Simulation summary

| compound | space group | system | theory | remark | result |
|---|---|---|---|---|---|
| Ga-Zn-O in the amorphous phase (Ga:Zn at. ratio 1:1) | - | Ga atom (neighbours O at 1.87, 1.89 and 1.89 Å; nearest metal Zn at 3.07 Å; 1.91 Å from the defect) with the most spin in its sphere at an O vacancy holding one H (charge 0; as H on metal; the missing O was bonded to 2 Ga and 1 Zn; nearest metals Ga at 1.9 Å, Ga at 1.9 Å, Zn at 2.0 Å, Ga at 3.6 Å and Ga at 3.6 Å) | LAK on r2SCAN geometries | not checked against measurements; a learned potential made the glass; it may ionize in a larger cell; the isotropic part lacks core polarization; this form is never the stable one in HSE06 | Fermi contact term of the ⁶⁹Ga nucleus 3685 MHz; smallest-magnitude principal value of the ⁶⁹Ga hyperfine tensor 3612 MHz; intermediate-magnitude principal component of the gallium-69 hyperfine interaction 3613 MHz; principal value of A(⁶⁹Ga) with the largest magnitude 3832 MHz |
| bare Pnma-NiSi(010) (shortest cell edge along b) | - | I atom (bonded to Si of the surface) of reacted SiH2I2 (split into SiH2 (on Ni and Si), I (on Ni) and I (on Si)), adsorption density 0.89 nm⁻² | r2SCAN+rVV10 | the thin slab distorts; the surface is metastable, as it has a lower form; other products may be lower | I–Si bond length to the surface 2.55 angstrom; vertical distance above the highest heavy atom of the adsorbate-free surface 2.3 angstrom |
| hydroxylated α-Al2O3(0001), with 15.3 bridging OH per nm² | - | C atom (in a molecule with no bond to the surface; bonded to O and 2 C; one of 2 alike) of intact adsorbed acetylacetone (enol), coverage 0.73 per nm² | r2SCAN ΔSCF on r2SCAN+rVV10 geometries | not checked against measurements; less sure, as electrons probably drifted into a level that the hole pulls down | ΔBE(C 1s) vs. C bound to O and 2 C in Hacac(g), with bonds of 1.25, 1.43 and 1.50 Å to heavy atoms -0.91 eV; final-state (screening) part of the C 1s shift (relative to C bonded to O and 2 C in gaseous Hacac, 1.25, 1.43 and 1.50 Å from its heavy neighbours) -1.02 eV |
| Ir(111) with one fcc-bound O atom per four top-layer Ir atoms (2×2 periodicity) | - | surface O atom (bonded to Ir, and to C of the adsorbate; 0.7 Å above the adsorbate-free surface's top heavy atom) beside reacted Mo(CO)6 (split into C5MoO5 (on Ir and O) and CO (on Ir)), adsorption density 0.98 nm⁻² | r2SCAN on r2SCAN+rVV10 geometries | other products may be lower | ground-state Bader charge of O -1.05 e; final-state Bader charge of O, including the core-hole charge -0.69 e |
| wurtzite Al0.75Sc0.25N with Si on 8.33% of the cation sites and C on 8.33% of the anion sites | - | stress-free, one quasi-random Al32Sc12Si4C4N44 cell | r2SCAN meta-GGA | the same calculation in r2SCAN+rVV10 missed its lab check | ordinary component of the high-frequency dielectric tensor, E ⊥ c 5.02; electronic dielectric constant along [0001] 5.26 |
| a-InGaZnO$_4$ at a low density of 5.53 g/cm³ | - | O atom (bonded to 1 In, 1 Ga and 1 Zn; 2.76 Å from the defect) at interstitial H (charge -1; as H on metal; nearest metals Zn at 1.6 Å, Zn at 1.7 Å, In at 2.3 Å, Ga at 3.3 Å and Zn at 3.5 Å) | HSE06 on r2SCAN geometries | such values missed their lab check; a learned potential made the glass; usually not the lowest form at this charge | ¹⁷O quadrupole coupling constant (C_Q) 6.00 MHz |
| vacuum-separated HfO$_2$ (010) slab containing 4 cation planes and constructed from the non-centrosymmetric orthorhombic structure (space group Pca2_1) | - | polar axis along c, 2 O per surface replaced by 2 F each, per 26 Å² cell | LDA on r2SCAN+rVV10 geometries | not checked against measurements | bulk energy difference ΔE, parent phase minus monoclinic (P21/c) phase 48.6 meV per cation |
| gaseous Mo(NH2) | - | name: amidomolybdenum | ωB97X-D3(BJ) | a structure keeps a stray imaginary mode | Mo–N interatomic distance 1.971 angstrom |
| vanadium trialuminide | I4/mmm | V randomly substituted for Al, D022 structure, 6.2 per 100 lattice sites, or 8% of the Al sites, begun with parallel moments | DFT (PBEsol) | - | root-mean-square displacement of atoms from their ideal lattice positions 0.05 angstrom; largest principal strain against the perfect crystal at equal volume (in any cell, uncertain by up to 2 points) 0.7 % |
| H_i in a-Ga$_2$O$_3$ | - | Δμ = 0 relative to ½H$_2$, E$_F$ = CBM, sample 7 with 180 atoms | HISS | a learned potential made the glass; not checked against measurements | lowest defect formation energy over all sites, charge state +1 0.05 eV; lowest formation energy over sites at charge -1, considering only hydride configurations at -1 -0.07 eV |
| perovskite SrTiO$_3$:Ta,N (1 Ta_Ti + 1 N_O per 8 f.u.) | - | stress-free P1 cell, most stable ordering found, pseudocubic frame with a ≤ b ≤ c, single-domain state at 0 K, strain held fixed | DFT (PBEsol) | the same calculation in r2SCAN+rVV10 missed its lab check; a very soft mode makes the permittivity uncertain along one axis; the cell is polar, so this may be a frozen ferroelectric's response; omits the quantum motion that keeps real SrTiO3 non-polar | mean static dielectric constant ε$_0$ 201; static dielectric tensor component ε$_{aa}$ 279; b-axis static k value 216; static permittivity parallel to the c axis 107 |
| gas-phase ion-pair formation e⁻ + Mo(NtBu)2 → Mo(NtBu)⁻ + NtBu⁺ (rearranged) + e⁻ | - | - | B2GP-PLYP-D3(BJ)//ωB97X-D3(BJ) | not checked against measurements; a ground state's spin is unsure; spin-contaminated | thermochemical reaction threshold ΔE(0 K) 10.50 eV |
| α-quartz silica | - | As$_{Si}$–Ge$_{Si}$ complex, in the q = -1 charge state | r2SCAN meta-GGA | such values missed their lab check | O 1s E$_B$(defective) − E$_B$(pristine) in the initial-state picture for an atom 3.0 Å from the defect centre -0.68 eV; Si 2p E$_B$(defective) − E$_B$(pristine) in the initial-state picture for an atom 3.4 Å from the defect centre -1.38 eV; Si 2p E$_B$(defective) − E$_B$(pristine) in the initial-state picture for an atom 3.5 Å from the defect centre -0.73 eV; Si 2p E$_B$(defective) − E$_B$(pristine) in the initial-state picture for an atom 3.7 Å from the defect centre -1.45 eV; Si 2p E$_B$(defective) − E$_B$(pristine) in the initial-state picture for an atom 4.0 Å from the defect centre -0.72 eV; initial-state Si 2p core-level binding-energy shift relative to the perfect crystal (single atom 4.3 Å from the defect center, lower value of the 2 inequivalent sites at that distance) -0.94 eV |
| diffusion of the Si vacancy along the coincidence interface of Si-terminated CoSi2(111) with bcc Ta(110) | - | CSL-type match of 5:8 surface cells, in-plane rotation 24.7°, Ta strain 0.5% and -1.5% | DFT (PBEsol) | the same calculation in r2SCAN missed its lab check; an idealized interface | E$_m$ along [-101] 2.04 eV; E$_m$ along [1-21] 2.04 eV; minimum migration barrier over directions, relative to the bulk value 0.31 eV; migration barrier in the easiest direction minus the bulk's, plus the segregation energy -1.28 eV |
| diamond-cubic germanium | Fd-3m | Ga$_{Ge}$–v$_{Ge}$ complex, total spin moment of 0 μB in the -1 charge state and 1 μB in the -2 charge state | HISS + one-dimensional multiphonon theory with HSE06 coupling | the spin is unsure; such values missed their lab check badly, and real capture can be far faster | direct nonradiative multiphonon electron capture cross section at T = 300 K, initial charge state -1 3.9e-22 cm² |
| Hf$_5$Sn$_3$ | P6$_3$/mcm | relaxed using the r2SCAN functional | LAK | - | mean Fermi velocity v$_F$ 3.91 ×10⁵ m/s |
| an isolated pair of neutral F and Br atoms | - | lowest electronic state found, relative to the separate atoms | scalar-relativistic Hartree-Fock | not checked against measurements | energy relative to the separated atoms at R = 1.6 Å -0.200 eV |
| diffusion of the Sc vacancy along the metastable form of the coincidence interface of Al3Sc(111) with N-terminated wurtzite AlN(000-1) | - | matched at 4:13 surface cells, rotated by 13.9°, AlN strained by 3.2% and 3.2% | DFT (PBEsol) | the same calculation in r2SCAN missed its lab check; an idealized interface; the clean interface may be only metastable | energy change on moving the defect from bulk Al$_3$Sc to the boundary (negative if energetically favourable) -1.27 eV |
| pristine Ru(0001) | - | reaction HfCp(NMe2)3 → Hf(C5H5)(NMe2)2* + NMe2* (HfCp(NMe2)3 = (cyclopentadienyl)tris(dimethylamido)hafnium) at a full inhibitor layer of butylphosphonic acid (bound by BuPO3H2 → PC4H10O3* + ½ H2; 5.7 per nm²), in-plane cell area 1.57 nm² | r2SCAN+rVV10 | not checked against measurements; a surface atom is drawn up, over an unknown barrier; the reference layer relaxed to a lower form; the top may be a constrained point on the way into the layer | E$_{TS}$ − E(separated reactants) 6.04 eV; increase in TS energy caused by the inhibitor, relative to the uninhibited surface, each at its best site 8.53 eV |
| platinum dialuminide | Fm-3m | carbon interstitial migration | RPBE on rescaled r2SCAN geometries | not checked against measurements; a lower, broken-up form of the interstitial isn't counted | migration energy for three-dimensional diffusion excluding zero-point energy 0.91 eV; E$_m$ for 3D diffusion (incl. r2SCAN ZPE) 0.88 eV |
| hydroxylated TiO$_2$ (anatase) (001), 4.7 terminal OH/nm^2 | - | reaction O-H* + InMe3 → O-InMe2* + CH4 (first ligand exchange), in-plane supercell area 1.28 nm² | HSE06-D3(BJ)//r2SCAN+rVV10 | r2SCAN+rVV10 missed its lab check on barriers; other bonds change too | reverse activation energy from the adsorbed products 1.46 eV |
| adsorbed Si$_3$H$_8$ + adsorbed F → adsorbed SiH$_3$SiH$_2$SiH$_2$ + adsorbed HF on Si-terminated NbSi$_2$(10-12) | - | - | harmonic transition-state theory on r2SCAN+rVV10//rev-vdW-DF2 | the same calculation in rev-vdW-DF2 missed its lab check on barriers; a lower path, on which other bonds change too, may exist; only an estimate, as no saddle converged | log₁₀(k$_1$/s⁻¹), forward step, per site with θ = 1 for each adsorbed reactant, T = 200 °C -5.7; log₁₀(k$_1$/s⁻¹), forward step, per site with θ = 1 for each adsorbed reactant, T = 300 °C -2.4; log₁₀(k$_1$/s⁻¹), forward step, per site with θ = 1 for each adsorbed reactant, T = 400 °C 0.0; log10 of the reverse rate constant in s⁻¹ at 300 °C, per site at unit coverages 3.9 |
| 4H-silicon carbide | P6$_3$mc | point defect Fe$_{i}$, overall spin moment 2 μB when the defect charge is +2, 3 μB when it is +1, metastable arrangement when it is +2 | r2SCAN meta-GGA | a lower electronic state was found | generalised configuration coordinate offset ΔQ between the +2 and +1 charge states 1.07 amu^½ Å; largest shift in atomic position between the relaxed +2 and +1 charge states 0.10 angstrom |
| ScF3(100) at its fivefold site | - | ligand transfer F* + AlCl(CH3)2 → Cl* + AlF(CH3)2, which hands Cl to a top Sc atom (originally bonded to 5 F), 1.62 nm² cell | rev-vdW-DF2//r2SCAN+rVV10 | not checked against measurements | binding energy of the reactant on the surface before reaction (negative if bound) -1.92 eV; energy of reaction between the separated reactants and the separated products -0.11 eV |